Computed values

Formula, Symmetry, Case, Method, Remark, Result
rhombohedral Ag2Al5Ni(11-20) surface, R3m, 7.1 Å thick film, r²SCAN, "doubtful: the cells may differ in a second way, such as a distortion that only some of them made, so their differences needn't come from the stated change", mean density of states in a window of roughly ±0.2 eV centred on E_F 0.536 states/eV per atom
orthorhombic C2TcU(0 0 1) surface, Pnma, 11.0 Å thick film, r²SCAN, -, mean density of states in a window of roughly ±0.2 eV centred on E_F 1.308 states/eV per atom
In2Te, P-3m1, "(0001) surface, 11.0 Å film", HSE, -, mean density of states in a window of roughly ±0.2 eV centred on E_F 0.369 states/eV per atom
InSnSb, P3m1, -, r²SCAN, -, mean density of states in a window of roughly ±0.2 eV centred on E_F 0.369 states/eV per atom; Fermi velocity averaged over the Fermi surface 8.775 10⁵ m/s
orthorhombic Ir6Ti5Zn(0 0 1) surface, Immm, 18.5 Å thick film, optPBE-vdW, -, mean density of states in a window of roughly ±0.2 eV centred on E_F 0.811 states/eV per atom
orthorhombic AsCoTi(0 1 0) surface, Pnma, 3.7 Å thick film, r²SCAN, -, mean density of states in a window of roughly ±0.2 eV centred on E_F 1.049 states/eV per atom
hexagonal As2BaHf(11-20) surface, P6_3/mmc, 6.0 Å thick film, GGA-PBEsol, -, mean density of states in a window of roughly ±0.2 eV centred on E_F 0.561 states/eV per atom
tetragonal Rh2YZn2, P4/mbm, -, rev-vdW-DF2, -, mean density of states in a window of roughly ±0.2 eV centred on E_F 0.327 states/eV per atom